The reaction O-H* + Ta(NtBu)(NEt2)3 → O-Ta(NtBu)(NEt2)2* + HNEt2 (first ligand exchange) on hexagonal La2O3(0001) hydroxylated to 10.0 OH/nm² (periodic surface cell, 1.20 nm²) was studied in r2SCAN+rVV10, where its zero-point energy correction to the adsorption energy before reaction equals 0.01 eV and its ZPE correction to the reaction energy, separated reactants → separated products equals 0.04 eV. Within r2SCAN+rVV10, the reaction Si-H* + Ir(acac)3 → Si-Ir(acac)2* + Hacac (ligand exchange on a hydrogen-ended surface) on H-terminated Si(100)-(2×1) with one H per dimer atom (periodic surface cell, 1.18 nm²) (remark: a structure isn't fully relaxed) is found to have a zero-point energy correction to the adsorption energy before reaction of 0.00 eV and a ZPE correction to the reaction energy, separated reactants → separated products of 0.05 eV. Within r2SCAN+rVV10, the reaction O-SiH2(NEt2)* + O → O-SiH(NEt2)* + OH (hydrogen abstraction by a radical; following O-H* + SiH2(NEt2)2 → O-SiH2(NEt2)* + HNEt2; the grafted Si is bonded to one O of the surface) on α-cristobalite SiO2(101) with 4.9 single silanols per nm² (1.63 nm² cell) is found to have a zero-point energy correction to the adsorption energy before reaction of 0.01 eV and a ZPE correction to the reaction energy, separated reactants → separated products of -0.03 eV. Within r2SCAN+rVV10, the etch step (*Ge)SiH2F + H(g) → *Ge• + SiH3F(g) (H• breaking the last Si-Ge back bond, from the Si side) on Ge(111), with one H on each top Ge atom (1.25 nm² cell) is found to have a ZPE correction to the reactant adsorption energy of 0.02 eV and a ZPE correction to the reaction energy (separated reactants → separated products) of 0.19 eV. The reaction N-MoF5* + N2H4 → N-MoF4(NHNH2)* + HF (co-reactant's ligand exchange; following N-H* + MoF6 → N-MoF5* + HF; the grafted Mo is bonded to one N of the surface; one surface proton has also moved) on β-Si3N4(0001) bearing 6.0 NH2 groups and 6.0 NH groups per nm² (periodic surface cell, 1.50 nm²) was studied in r2SCAN+rVV10, where its zero-point energy correction to the adsorption energy before reaction equals 0.14 eV and its ZPE correction to the reaction energy, separated reactants → separated products equals -0.05 eV. Within r2SCAN+rVV10, the reaction B2H6(g) → BH3* + BH3(g) (dissociative adsorption) at the two atoms of one dimer (bare Si and bare Si) on H-passivated Si(001)-2×1, except at the reaction site, with a single subsurface Ga atom just below that site (periodic surface cell, 2.36 nm²) is found to have a zero-point energy correction to the adsorption energy before reaction of 0.02 eV and a ZPE correction to the reaction energy, separated reactants → separated products of -0.25 eV. Within r2SCAN+rVV10, the reaction O-H* + Si(OEt)4 → O-Si(OEt)3* + EtOH (first ligand exchange) on hydroxylated (0001) surface of α-Al2O3 with a bridging OH density of 15.3 nm⁻² (periodic surface cell, 1.37 nm²) is found to have a zero-point energy correction to the adsorption energy before reaction of 0.00 eV and a ZPE correction to the reaction energy, separated reactants → separated products of -0.03 eV. The reaction N-H* + Hf(NMe2)4 → N-Hf(NMe2)3* + HNMe2 (first ligand exchange) on AlN(10-10) with NH2 on every surface Al and H on every surface N, one per atom (periodic surface cell, 0.93 nm²) was studied in r2SCAN+rVV10, where its zero-point energy correction to the adsorption energy before reaction equals 0.03 eV and its ZPE correction to the reaction energy, separated reactants → separated products equals 0.04 eV.